Compound; Symmetry; Case; observed; Functional; Remark; Result
Al2MgGe2N4; #164; -; -; HSE06 hybrid DFT; -; "calculated least direct gap 2.55 eV; calculated band gap with spin-orbit coupling 2.50 eV"
BaSrTe2; R-3m; -; -; r²SCAN+rVV10; -; "density 4.98 g/cm³; energy above competing phases 7 meV/atom; cohesive energy 4.36 eV/atom"
AlLiK2As2; #115; -; -; r²SCAN+rVV10; -; net magnetic moment 0.00 μB per atom
YScGa3; Cmcm; -; -; r2SCAN meta-GGA; -; "shear modulus 59 GPa; Young's modulus 143 GPa"
Al2MgGeSb4(110) slab; #121; -; -; r²SCAN+rVV10; -; surface energy 0.70 J/m²
Ta3Na2N4; #164; -; -; r²SCAN+rVV10; -; "density 9.15 g/cm³; energy above competing phases 226 meV/atom; cohesive energy 6.09 eV/atom; states at Fermi level 0.17 per eV per atom"
CdRb2O2; #15; -; -; G0W0 with spin-orbit coupling; -; calculated band gap 3.19 eV
Al2MgSe4; #7; -; -; r²SCAN+rVV10; -; "shear modulus 21 GPa; Young's modulus 53 GPa"
CsTi9N12; C2/m; -; -; r²SCAN+rVV10; -; "shear modulus 47 GPa; Young's modulus 122 GPa"
Na3SF; #62; -; -; r2SCAN meta-GGA; -; formation energy -1.93 eV per atom
CuInHfS4; P4122; -; -; HSE06 hybrid DFT; -; calculated band gap 1.51 eV
BiGe5Se6; #11; -; -; rev-vdW-DF2; -; formation energy -0.21 eV per atom
TaZrN; #129; -; -; r2SCAN meta-GGA; -; "shear modulus 111 GPa; Young's modulus 285 GPa"
ScFeRh2; Fm-3m; -; -; r2SCAN meta-GGA; -; bulk modulus 175 GPa
Ba2SiS4; #62; -; density 3.88 g/cm³ (orthorhombic, direct density measurement); r2SCAN meta-GGA; -; "density 3.85 g/cm³; energy above competing phases 8 meV/atom; cohesive energy 4.83 eV/atom"
In2Ir2Lu3Dy5; #216; -; -; DFT (PBEsol); -; "density 10.89 g/cm³; energy above competing phases 7 meV/atom; states at Fermi level 0.53 per eV per atom"
BiLiNa2O4; #13; -; -; r²SCAN+rVV10; -; formation energy -1.62 eV per atom
TiNiBa2O6; #164; -; -; r²SCAN+U; -; calculated least direct gap 2.12 eV
SrRbSb; #129; -; -; HSE06 hybrid DFT; -; "calculated least direct gap 1.92 eV; calculated band gap with spin-orbit coupling 1.78 eV"
HfNa2GeO5; #14; -; -; r²SCAN+rVV10; -; "shear modulus 56 GPa; Young's modulus 143 GPa"
Cs2CaSnBr6; P21/c; (011) surface; -; r²SCAN+rVV10; -; surface energy 0.24 J/m²
Ra2VO2N2H; Pnma; -; -; r²SCAN+D4; -; "density 7.09 g/cm³; energy above competing phases -43 meV/atom"
Rh3Al5O12(10-17) slab; #146; -; -; r2SCAN meta-GGA; may be polar; surface energy 2.16 J/m²
MoV2HfO10; #7; -; -; r²SCAN+rVV10; -; "shear modulus 32 GPa; Young's modulus 77 GPa"
ordered Ni3Cd0.5Zn0.5B2(001) slab; #12; -; -; PET-MAD, on structures that it relaxed and DFT didn't; on (001), next to Ni; "barrier to splitting gaseous H2 by a learned potential, which relaxed the structures 0.37 eV; transition-state energy for splitting H2 by a learned potential, which relaxed the structures 0.37 eV"
TiV2MoO10; P4/n; -; -; r²SCAN+rVV10; -; bulk modulus 43 GPa
ordered Sn0.125Ge0.875; #186; -; -; r2SCAN meta-GGA; -; volume 24.3 Å³ per atom
CoRu3Si4; Im-3m; -; -; r2SCAN meta-GGA; -; mean energy of a set of vacancies 0.05 eV
Cs2YCuP2; P-4m2; (001) surface; -; r²SCAN+rVV10; -; "semilocal ionisation energy 1.18 eV; semilocal electron affinity -0.08 eV"
BiTlO2; #15; -; -; r2SCAN meta-GGA; -; net magnetic moment 0.00 μB per atom
MgSiSb2; #122; -; -; r²SCAN+rVV10; -; bulk modulus 50 GPa
Ti5N4(310) slab; #87; -; -; DFT (PBEsol); -; work function 3.11 eV